DFT results

optB88-vdW//rev-vdW-DF2 predicts that the surface reaction Al(C₂H₅)₃Cl(ads) + RuCl₃(ads) → Al(C₂H₅)₂Cl(ads) + Ru(C₂H₅)Cl₃(ads) on Al/Ru-terminated RuAl(110) (remark: the same calculation in rev-vdW-DF2 missed its lab check; a bond is so stretched that an adsorbate may be little more than its pieces; the barrier may be far too high, as the path may not begin at the reactant's lowest pose; no saddle, as the path falls straight to the products) has a maximum energy along the proposed reaction path, relative to the separately adsorbed reactants of 0.17 eV. optB88-vdW//rev-vdW-DF2 gives the reaction ZrCl* + H* → Zr* + HCl* on Al-terminated D023-ZrAl3(110) (remark: the same calculation in rev-vdW-DF2 missed its lab check; a lower minimum lies just before the saddle; no saddle was found on the path; the top lies below the separated reactants or products) a maximum energy along the proposed reaction path, relative to the separately adsorbed reactants of 2.65 eV. r2SCAN+rVV10//rev-vdW-DF2 predicts that the surface step dmap* + HCOOH* → Hdmap* + HCOO* over the (111) facet of Ni (Hdmap: 1-dimethylamino-2-propanol, dmap: 1-dimethylamino-2-propoxide) (remark: the same calculation in rev-vdW-DF2 missed its lab check; no saddle was found on the path) has a maximum energy along the proposed reaction path, relative to the separately adsorbed reactants of 0.25 eV. RPBE//rev-vdW-DF2 predicts that the reaction MoO2I2* + Si* → MoO2I* + SiI* on Mo(111) (remark: a bond is so stretched that an adsorbate may be little more than its pieces; no saddle, and the path may rise further; a reactant or product has no intact minimum) has a maximum energy along the proposed reaction path, relative to the separately adsorbed reactants of 1.06 eV. optB88-vdW//rev-vdW-DF2 predicts that the reaction H2O* + O* → 2 OH* on Al-terminated NiAl(100) (remark: the same calculation in rev-vdW-DF2 missed its lab check; no saddle, as the path falls straight to the products) has a maximum energy along the proposed reaction path, relative to the separately adsorbed reactants of 0.04 eV.